Calculated properties

r²SCAN+rVV10 run on LaLuTe₃ in Pnma finished: enthalpy of formation = -1.72 eV/atom